{"compound": "amorphous SiO2 on amorphous InGaZnO4", "system": "Ga atom (bonded to 4 O at 1.80 to 1.92 Å; 4.8 Å from the defect's centre; 3.7 Å into the amorphous InGaZnO4 from the interface) at an O vacancy with added N (charge +5; 0.5 Å into the amorphous InGaZnO4 from the interface) in a stack", "method": "HSE06 ΔSCF", "remark": "atoms' shifts narrowly missed their lab check; one small model of the interface; includes a wider rearrangement of the stack; an unsure alignment; atoms move off their sites; the passivant doesn't stay bonded at the defect", "ΔEB(Ga 2p) referenced to the average line position inside the a-InGaZnO4 layer without the defect [eV]": 0.41}
{"compound": "amorphous Ga-Zn oxide (Ga:Zn = 1:2)", "system": "O atom (bonded to 3 Ga; 3.29 Å from the defect) at interstitial H (charge +1; as a hydroxyl; nearest metals Zn at 2.4 Å, Zn at 2.4 Å, Zn at 2.4 Å, Ga at 2.6 Å and Zn at 2.8 Å)", "method": "HSE06 on r2SCAN geometries", "remark": "such values missed their lab check; a learned potential made the glass; includes a lasting rearrangement of the glass", "¹⁷O QCC (C_Q) [MHz]": 6.30}
{"compound": "pristine NiAl(110)", "system": "ordered monolayer of the sulfonic acid C6H6O3S (R-SO3H → RSO3* + ½ H2, R = phenyl), molecular coverage 3.46 nm⁻², 2 per periodic cell", "method": "r2SCAN+rVV10 on rev-vdW-DF2 geometries", "remark": "not checked against measurements", "ΔE_rxn per molecule (vs uncoated surface + gas, negative if favourable) [eV]": -2.07, "φ (uncoated substrate) [eV]": 4.88}
{"compound": "hexagonal La2O3", "space_group": "P-3m1", "system": "F_{O}-Si_{La} associate, charge +1, spin 1/2, on the O site with 6 La at a mean 2.73 Å, about C1 symmetry, nucleus: La with 7 O at 2.34 to 2.79 Å, 3.85 Å from the atom with the most spin", "method": "PBEsol on HSE06 geometries", "remark": "hardly checked against measurements for such a metal; this charge is never the stable one; the cell is far too small for this state; the orbital term is left out, and may be large; the isotropic part lacks core polarization", "¹³⁹La Fermi contact hyperfine coupling [MHz]": 25.4, "lanthanum-139 axial hyperfine parameter b (with A∥ = a + 2b) [MHz]": -0.34}
{"compound": "an O vacancy with added H near the interface of amorphous HfO2 on amorphous InGaZnO4", "system": "1.1 Å into the amorphous HfO2 from interface 1", "method": "r²SCAN", "remark": "one site in one model; the passivant doesn't stay bonded at the defect; this method missed its lab check", "O-H stretch harmonic vibrational frequency in the +3 charge state [cm⁻¹]": 2568, "O-D stretch frequency in the harmonic approximation, charge state +3 [cm⁻¹]": 1870}
{"compound": "amorphous SiO2 with 1.4 free OH groups per nm²", "system": "one impact of a neutral 50 eV Ar atom, polar angle 30° from the surface normal, flight line 1.65 Å from O 0.6 Å down from the top and 1.90 Å from Si 1.2 Å down from the top, slab temperature 0 K, depth = distance below the highest host atom, negative if above", "method": "r2SCAN molecular dynamics", "remark": "one trajectory, not a mean; a learned potential made the glass", "nearest-neighbor distance dNN of the projectile at 26.7 fs [Å]": 2.15, "nearest-neighbor distance dNN of the projectile at 31.2 fs [Å]": 2.21, "nearest-neighbor distance dNN of the projectile at 53.6 fs [Å]": 1.74, "nearest-neighbor distance dNN of the projectile at 60.5 fs [Å]": 1.48, "nearest-neighbor distance dNN of the projectile at 96.5 fs [Å]": 2.14, "nearest-neighbor distance dNN of the projectile at 240.5 fs [Å]": 3.16}
{"compound": "ZnI* on Cu(111)", "method": "RPBE//rev-vdW-DF2", "remark": "the same calculation in rev-vdW-DF2 missed its lab check; an adsorbate has partly split; some starts fell apart, so it may be short-lived", "formation energy E_f with respect to solid zinc and gaseous HI and H2 [eV]": -1.10}
{"compound": "zirconium boride (ZrB2)", "space_group": "P6/mmm", "system": "migration of the Si interstitial", "method": "RPBE on r2SCAN geometries", "remark": "not checked against measurements; a lower path may be missing", "Em in the (001) plane [eV]": 4.19}
{"compound": "HfO2/SiO2 bilayer on (110) silicon", "system": "Si atom (bonded to 3 O at 1.63 to 1.71 Å; 1.5 Å from the defect's centre; 1.1 Å into the amorphous SiO2 from the SiO2/HfO2 interface nearest the channel's upper face) at an O vacancy (charge 0; 0.6 Å into the amorphous SiO2 from the SiO2/HfO2 interface nearest the channel's upper face) in a stack", "method": "PBEsol ΔSCF on HSE06 geometries", "remark": "atoms' shifts narrowly missed their lab check; one small model of the interface; the frozen core made Si's shifts 12% too large in test molecules; includes this model's interface dipole", "Si 2p binding energy minus its mean over interior atoms of the silicon without the defect [eV]": 1.84, "ΔE_init(Si 2p) relative to the mean binding energy inside the defect-free Si [eV]": 0.50, "Si 2p final-state shift, referenced to the mean peak position in the interior of the pristine Si [eV]": 1.34}
{"compound": "the aqueous reaction CH3C(O)OOH + SiH2(OH)2 → CH3COOH + SiH(OH)3", "system": "undissociated molecules at 1 mol/L in pure water, no explicit solvent", "method": "LC-ωPBE-D3(BJ)/SMD//B3LYP-D4", "remark": "checked against only a few measurements", "ΔG at 25 °C [kJ mol⁻¹]": -453.4}
{"compound": "a C vacancy near the interface of SiO2 on 4H-SiC(11-20)", "system": "6.9 Å into the 4H-SiC from interface 1, at a site bonded to 4 Si", "method": "HISS", "remark": "one site in one model; the same calculation in HSE06 missed its lab check", "Et − Ev (+2/+1), 4H-SiC [eV]": 1.91, "Et − Ev (+1/0), 4H-SiC [eV]": 2.00, "Et − Ev (0/-2), 4H-SiC [eV]": 3.13}
{"compound": "diamond (C)", "system": "Be_{C}, charge -1, spin 1/2, about C3v symmetry, nucleus: C with 3 C at 1.50 Å and 1 Be at 1.79 Å, with the most spin", "method": "PBEsol on HSE06 geometries", "isotropic HFCC for ¹³C [MHz]": 76.6, "¹³C anisotropic hyperfine parameter b (A∥ = a + 2b) [MHz]": 40.0, "atomic spin population (Voronoi partitioning) [electrons]": 0.332}
{"compound": "bixbyite In2O3", "space_group": "Ia-3", "system": "Re on In's site, on the In site with 6 O neighbours at a mean 2.18 Å, net spin 2 μB at charge +2 and 3 μB at charge +1, in a metastable form at charge +2", "method": "r²SCAN", "remark": "such values missed their lab check", "reorganisation energy λ for q = +2, starting at the q = +1 equilibrium geometry [eV]": 0.78, "Huang–Rhys S of the final charge state +2 after a vertical transition at the geometry of charge state +1": 15, "effective vibrational energy ħΩ of the charge +2 state along the +2/+1 configuration coordinate [meV]": 46, "effective vibrational energy ħΩ of the charge +1 state along the +2/+1 configuration coordinate [meV]": 45}
{"compound": "Ge(100)-p(2×2) (clean, buckled dimers)", "system": "band of the C-H stretch of CH2 bonded to C and N (the lower in wavenumber of 2 such; one mode per cell) at the reacting site after the step Hf(NEtMe)4 → Hf(NEtMe)3* + NEtMe*, simulation cell of 1.3 nm²", "method": "rev-vdW-DF2", "remark": "not checked against measurements; the product may have lower forms", "infrared intensity I⊥ (per cell, field perpendicular to the surface plane) [km/mol]": 15}
{"compound": "atomic I adsorbed on Al-terminated θ-CuAl2(001) precovered with 19.2 H per nm²", "system": "1.46 nm² cell", "method": "r2SCAN+rVV10//rev-vdW-DF2", "remark": "the same calculation in rev-vdW-DF2 missed its lab check on clean surfaces; the layer rearranges into a higher form than its reference, and a lower one may exist", "E_ads (negative if bound) [eV]": -2.72, "E_ads − E_ads(clean surface), positive if weaker [eV]": 0.26}
{"compound": "pristine cobalt (0001) substrate", "system": "surface Co atom (bonded to 9 Co, and to Cl and Ti of the adsorbate; 0.2 Å above the adsorbate-free surface's top heavy atom) beside the adsorbed product of the step TiCl4 → TiCl3* + Cl*, at a coverage of 1.19/nm²", "method": "PBEsol ΔSCF on r2SCAN+rVV10 geometries", "remark": "its lab check passed, but had no case like this; its calibration, in a metal, may not carry over; the product may have lower forms; about the mean of a spin-split line", "Co 2p3/2 core-level binding energy relative to EF (calibrated against one experimental peak) [eV]": 778.16}
{"compound": "pristine tantalum (110) substrate", "system": "surface Ta atom (bonded to 10 Ta, and to 2 C of the adsorbate; 0.1 Å above the adsorbate-free surface's top heavy atom) beside reacted hexafluorobutadiene (split into 4 × F (on Ta) and C4F2 (on Ta)), at a coverage of 0.81/nm²", "method": "r2SCAN+rVV10", "remark": "other products may be lower", "shortest Ta–Ta bond [Å]": 2.81, "Ta-Ta bond length (max) [Å]": 3.34, "distance from Ta to the nearest C atom of the adsorbate [Å]": 2.31, "longest Ta–C bond length to the adsorbate [Å]": 2.35}
{"compound": "the aqueous cleavage of the Si-N bond of Si(NHSiH3)2(NH2)-NHSiH3 (a cluster model of silicon nitride) by two HF", "system": "3 further explicit waters, etchant at 1 mol/L, its parts already together, associative path", "method": "LC-ωPBE-D3(BJ)/SMD//B3LYP-D4", "remark": "this method missed its lab check; ωB97M-V's Si-N barriers are far below those from measured etch rates", "Gibbs energy of activation at 25 °C taken as the largest increase from the reactants or any preceding minimum [kJ mol⁻¹]": 39.5, "log₁₀(k_TST/s⁻¹) per bond (25 °C, [preassociated etchant] = 1 M)": 5.9}
{"compound": "exchange reaction HfH(CH3O)3(g) + AlH3(g) → HfH2(CH3O)2(g) + AlH2(CH3O)(g)", "method": "r2SCAN-D4//ωB97X-D3(BJ)", "remark": "not checked against measurements; the saddle lies below the separated products", "enthalpy of the singlet transition state relative to the separated reactants at 298 K [kJ mol⁻¹]": -59.3}
{"compound": "F-terminated amorphous HfO2 (6.7 F nm⁻²)", "system": "surface Hf atom (bonded to 5 O and F, and to Ru of the adsorbate; 3.3 Å below the adsorbate-free surface's top heavy atom) beside intact adsorbed RuCp2, at a coverage of 0.84/nm²", "method": "r2SCAN ΔSCF on r2SCAN+rVV10 geometries", "remark": "its lab check passed, but had no case like this; one small patch, and a learned potential made the glass; the surface is metastable, as it has a lower form; its calibration, in a metal, may not carry over; less sure for a transition metal in a compound", "Hf 4f7/2 BE (vs. E_vac of the adsorbate-free surface, one-point calibration to experiment) [eV]": 22.57}
{"compound": "Co_5 on bare Si(100)-p(2×2) with tilted (buckled) dimers", "system": "lowest-energy geometry found, no chemical reaction with the support", "method": "rev-vdW-DF2", "remark": "the same calculation in r2SCAN+rVV10 missed its lab check; an atom lies within the surface; rests on an intact structure that is metastable against reacting with the surface", "ΔE per atom relative to bulk metal [eV]": 0.46}
{"compound": "a-GeSe", "system": "one Ar atom", "method": "transition-state theory on PBE0-D3(BJ) on r2SCAN+rVV10 geometries", "remark": "not checked against measurements; a learned potential made the glass; uncertain by an order of magnitude or more; a real film may be far more permeable; in some cells the top is approximate, as no saddle converged, or what the saddle joins is unconfirmed, or the barrier is only a lower bound for its path, or a lower path may be missing", "log10 of the permeation coefficient in mol/(m·s·Pa) (low-pressure limit, 25 °C, median of 5 cells)": -39.6, "log10 of the permeation coefficient in mol/(m·s·Pa) (low-pressure limit, 200 °C, median of 5 cells)": -30.1, "log10 of the permeation coefficient in mol/(m·s·Pa) (low-pressure limit, 400 °C, median of 5 cells)": -25.2}
{"compound": "(Zn, Sn)-codoped w-GaN with Zn on 25% and Sn on 25% of cation sites", "system": "fully relaxed, single Ga24Zn12Sn12N48 SQS, single domain", "method": "r²SCAN", "remark": "the same calculation in r2SCAN+rVV10 missed its lab check; the gap is narrow, which makes responses unsure", "d33 [pm/V]": 4.2, "d31 [pm/V]": -2.1, "d15 [pm/V]": -4.3, "effective thin-film piezoelectric constant d33,f, clamped in plane, along c [pm/V]": 2.99}
{"compound": "amorphous SiO2 with one OH group to six Si (modelled as Si36O75H6)", "system": "reaction Si-OH + CH3OH → Si-OCH3 + H2O of one molecule with one Si-OH bond, at one 1.62 Å bond picked for a low product, with the attacked Si bonded to 4 O, and the leaving O to 1 H and 1 Si at an angle of 115° to the bond", "method": "r2SCAN+rVV10", "remark": "barely checked against measurements; the glass is a bond-switching model; probably about 0.2 eV too low, to judge by coupled cluster on molecules", "barrier height ΔE‡ relative to the infinitely separated molecule and glass [eV]": 0.97, "barrier height from the molecule's lowest-energy configuration adjacent to the bond [eV]": 1.72}